Computed values

Within PBEsol, Al2Ga3N3P2 (space group No. 160) (at the lattice parameters of Ga3Al2N3As2) is found to have a DOS near E_F (about ±0.2 eV) of 0.089 states/eV per atom.
Within r2SCAN, Au2MgMo (space group No. 123) is found to have a basal-plane ρλ of 8.250 10⁻¹⁶ Ω m² and a ρλ along the c-axis of 17.51 10⁻¹⁶ Ω m².